Computed values

With PBE0, we obtain for Cu3SbSe3 in Pnma a calculated smallest direct gap of 2.39 eV.
With vdW-DF3-opt2, we obtain for tetragonal Cr$_{5}$B$_{3}$ in I4/mcm a cell length a of 5.409 Å and a lattice parameter c of 9.895 Å. As measured, it has a = 5.46 Å (Cr5B3 type).
With BEEF-vdW, we obtain for tetragonal AlRe$_{2}$ in I4/mmm a ΔH$_{f}$ of -0.25 eV/atom.
With B3LYP, we obtain for orthorhombic FeYO$_{3}$ in Pnma a highest zone-centre mode frequency (LO/TO splitting included) of 641 1/cm.